r²SCAN run on TiNb4MoAl2 (space group No. 115) finished: heat of formation = -0.23 eV/atom
r²SCAN run on Nb2AlC MAX phase (space group No. 194) finished: heat of formation = -0.60 eV/atom
r²SCAN run on ordered Hf0.25Zr0.75O2 (space group No. 1) finished: heat of formation = -3.74 eV/atom
r²SCAN run on Au3Si4P4H (space group No. 186) finished: heat of formation = -0.18 eV/atom
r2SCAN+rVV10 run on LiSr2Ge3 (space group No. 70) finished: heat of formation = -0.66 eV/atom
HSE run on K2SnTeO6 (space group No. 146) finished: heat of formation = -1.52 eV/atom
GGA-PBEsol run on BaPd3Ge2 (space group No. 191) finished: heat of formation = -0.64 eV/atom
r²SCAN run on β-RuP4 (space group P-1) finished: heat of formation = -0.53 eV/atom